Calculated properties

## pseudomorphic Co film on Rh(111)
r2SCAN+rVV10 results
remark: this method missed its lab check on wetting; the slab's magnetism may be an artefact
binding energy per atom of the first monolayer against free atoms (positive if bound): 4.78 eV
energy per atom to bury the first monolayer under the substrate's top layer: -0.30 eV

## coherent epitaxial Pd layer on clean TiN(100)
RPBE results
remark: the same calculation in r2SCAN+rVV10 missed its lab check on wetting
binding energy per atom of the first monolayer against free atoms (positive if bound): 2.47 eV